DFT results

formula & space group & system & theory & remark & gallium-69 contact hyperfine constant [MHz] & ⁶⁹Ga anisotropic hyperfine parameter b (A∥ = a + 2b) [MHz] \\
\hline
wurtzite GaN & P6$_{3}$mc, No. 186 & Cd replacing Ga paired with In replacing Ga, charge +1, spin 1, about C1 symmetry, nucleus: Ga with 4 N at 1.93 to 1.95 Å, 5.19 Å from the atom with the most spin & HSE06 hybrid DFT & the isotropic part lacks core polarization & -44.6 & 0.95 \\
monoclinic Ga$_{2}$O$_{3}$ & - & Al replacing Ga paired with Ti replacing Ga, charge 0, spin 1/2, on the Ga site with 6 O at a mean 2.00 Å and the Ga site with 6 O at a mean 2.00 Å, about C1 symmetry, nucleus: Ga with 4 O at 1.83 to 1.87 Å, 3.29 Å from the atom with the most spin & HSE06 hybrid DFT & rough, as it's sensitive to the k-mesh; the isotropic part lacks core polarization & 44.6 & 1.45 \\